Simulation summary

DFT (r2SCAN) predicts that Sc3Te3Se (I4132) has a density of 5.28 g/cm³, an energy above competing phases of 43 meV/atom, a cohesive energy of 4.60 eV/atom and a states at Fermi level of 0.49 per eV per atom.
DFT (r2SCAN) predicts that ordered TbGe₀.₅Si₀.₅ (Amm2) has a density of 7.78 g/cm³, an energy above competing phases of 8 meV/atom and a states at Fermi level of 0.46 per eV per atom.
r2SCANh gives Ta₂AlO₆ (P4₂/mnm) a net moment of 0.0 μB/atom.
Boltzmann equation in r2SCAN gives PaLaS₄ (R3̄m) a share of the lattice thermal conductivity that is tunnelling between modes at 300 K by the Boltzmann equation in r2SCAN of 3.05 %, a ratio of the best direction's lattice thermal conductivity to the worst's at 300 K by the Boltzmann equation in r2SCAN of 1.19, a lattice thermal conductivity in its worst direction at 300 K by the Boltzmann equation in r2SCAN of 5.22 W/(m K), a mean width of the phonons, as a share of their frequency, at 300 K by the Boltzmann equation in r2SCAN of 2.38 % and a mean lattice thermal conductivity at 300 K by the Boltzmann equation in r2SCAN of 5.87 W/(m K).